interstitial H in amorphous In-Ga-Mg oxide (In:Ga:Mg = 1:1:1), charge -1, as a hydroxyl whose O is bonded to Mg at 2.02 Å, Mg at 2.04 Å, with the next O 2.19 Å from H
functional: r²SCAN
remark: a learned potential made the glass; this method's wavenumbers just missed their lab check
harmonic vibrational frequency of the O-H stretch: 3710 1/cm
d(O–H): 0.966 Å
Bader net charge on hydrogen: 0.57 e

H_i in a-Sn-Zn-O (Sn:Zn = 1:1), q = +1, hydroxyl site: O coordinated by Sn (2.02 Å), Sn (2.10 Å), next O 1.55 Å away from H
functional: r²SCAN
remark: a learned potential made the glass; this method's wavenumbers just missed their lab check
harmonic vibrational frequency of the O-H stretch: 2765 1/cm
d(O–H): 1.013 Å
Bader net charge on hydrogen: 0.65 e

interstitial H in amorphous InGaZnO4 of low density (5.24 g/cm³), charge +1, as a hydroxyl whose O is bonded to Zn at 1.90 Å, In at 2.14 Å, with the next O 2.15 Å from H
functional: r²SCAN
remark: a learned potential made the glass; this method's wavenumbers just missed their lab check
harmonic vibrational frequency of the O-H stretch: 3623 1/cm
d(O–H): 0.972 Å
Bader net charge on hydrogen: 0.62 e

H_i in a-Sn-Zn-O (Sn:Zn = 2:1), q = +1, hydroxyl site: O coordinated by Sn (2.01 Å), Sn (2.05 Å), next O 1.65 Å away from H
functional: r²SCAN
remark: a learned potential made the glass; this method's wavenumbers just missed their lab check
harmonic vibrational frequency of the O-H stretch: 3080 1/cm
d(O–H): 0.996 Å
Bader net charge on hydrogen: 0.64 e

H_i in a-Ga-Sn-O (Ga:Sn = 1:1), q = +1, hydroxyl site: O coordinated by Ga (2.04 Å), Ga (2.16 Å), Sn (2.25 Å), next O 1.75 Å away from H
functional: r²SCAN
remark: a learned potential made the glass; this method's wavenumbers just missed their lab check
harmonic vibrational frequency of the O-H stretch: 3214 1/cm
d(O–H): 0.993 Å
Bader net charge on hydrogen: 0.63 e

a-In-W-Zn-O (In:W:Zn = 3:1:2) containing an H_i defect, q = -1, hydroxyl site: O coordinated by In (2.21 Å), In (2.27 Å), Zn (2.27 Å), next O 1.71 Å away from H
functional: r²SCAN
remark: a learned potential made the glass; this method's wavenumbers just missed their lab check
harmonic vibrational frequency of the O-H stretch: 3439 1/cm
d(O–H): 0.979 Å
Bader net charge on hydrogen: 0.60 e

a-In-Hf-Zn-O (In:Hf:Zn = 3:1:2) containing an H_i defect, q = +1, hydroxyl site: O coordinated by Zn (2.10 Å), Zn (2.17 Å), In (2.22 Å), next O 1.6 Å away from H
functional: r²SCAN
remark: a learned potential made the glass; this method's wavenumbers just missed their lab check
harmonic vibrational frequency of the O-H stretch: 2862 1/cm
d(O–H): 1.009 Å
Bader net charge on hydrogen: 0.63 e

H_i in a-In-La-O (In:La = 5:1), charge +1, H bonded to an O whose In neighbours lie at 2.22, 2.22, 2.30 Å, next O at 1.55 Å from the H
functional: r²SCAN
remark: a learned potential made the glass; this method's wavenumbers just missed their lab check
harmonic vibrational frequency of the O-H stretch: 2728 1/cm
d(O–H): 1.015 Å
Bader net charge on hydrogen: 0.61 e